Simulation summary

chromium-doped wurtzite AlN (4.17% of cation sites), stress-free, one quasi-random Al46Cr2N48 cell, lowest unconstrained path found for polarization reversal in 48 formula units / DFT (LDA) (remark: not checked against measurements) / switching barrier: 96.8 meV per formula unit
polar orthorhombic (Pca21) HfO2 with Ti on 18.8% of the cation sites, stress-free, one quasi-random Hf26Ti6O64 cell, uniform polarization reversal through the tetragonal structure / r2SCAN+rVV10 (remark: not checked against measurements; the tetragonal structure is distorted) / switching barrier: 61.5 meV per formula unit / energy of the reversed state relative to the start, with the dopants left in place: -1.7 meV per formula unit / spontaneous polarization (half the charge switched along c): 53.4 μC/cm²